First-principles data

MgCaSr2F8 in I4/mmm, #139 by PBEsol → mean electronic dielectric constant ε∞ 2.300
tetragonal barium titanium oxide by PBE → mean electronic dielectric constant ε∞ 5.900, long-wavelength index of refraction (isotropic average) 2.429 [observed: electronic permittivity 5.8 (from n squared), refractive index 2.4 (perovskite)]
GaAlI6O18 in P3, #143 by r²SCAN+D3(BJ)-ATM → mean electronic dielectric constant ε∞ 3.873, long-wavelength index of refraction (isotropic average) 1.968, Δn (ne − no) -0.098
HgCd2MgTe4 in Cm, #8 by RPBE (remark: doubtful) → mean electronic dielectric constant ε∞ 8.395, long-wavelength index of refraction (isotropic average) 2.897
HfSnGeSiO8 in P2, #3 by PBE → mean electronic dielectric constant ε∞ 4.556, long-wavelength index of refraction (isotropic average) 2.135
tin difluoride in P41212, #92 by PBE → mean electronic dielectric constant ε∞ 3.211, long-wavelength index of refraction (isotropic average) 1.792, Δn (ne − no) 0.008
HfGeZrTiO8 in P2, #3 by PBEsol → mean electronic dielectric constant ε∞ 4.834, long-wavelength index of refraction (isotropic average) 2.199
Na4BrCl3 in Pm-3m, #221 by PBE → mean electronic dielectric constant ε∞ 2.604, long-wavelength index of refraction (isotropic average) 1.614, Δn (ne − no) 0.000
Al2LuYO6 in R32, #155 by PBEsol → mean electronic dielectric constant ε∞ 4.189, long-wavelength index of refraction (isotropic average) 2.047, Δn (ne − no) -0.047
Mg3CaLiB3N6 in R-3m, #166 by r2SCAN → mean electronic dielectric constant ε∞ 4.282, long-wavelength index of refraction (isotropic average) 2.069, Δn (ne − no) 0.095
AlBi2ScO6 in R3, #146 by PBEsol → mean electronic dielectric constant ε∞ 6.271
GeSiC2 in P3m1, #156 by PBEsol → mean electronic dielectric constant ε∞ 7.581, long-wavelength index of refraction (isotropic average) 2.753, Δn (ne − no) 0.083
BaSrH3NO6 in P-6 by PBEsol → mean electronic dielectric constant ε∞ 2.956, long-wavelength index of refraction (isotropic average) 1.719, Δn (ne − no) -0.068
Ag2Ga2SeS3 in C2 by PBEsol (remark: doubtful) → mean electronic dielectric constant ε∞ 8.152, long-wavelength index of refraction (isotropic average) 2.855
cubic gallium mononitride by PBE → mean electronic dielectric constant ε∞ 6.163 [observed: electronic permittivity 5.35 (zinc blende, single crystal, 300 K)]
CuScO2 in C2/m, #12 by PBEsol → mean electronic dielectric constant ε∞ 6.067, long-wavelength index of refraction (isotropic average) 2.463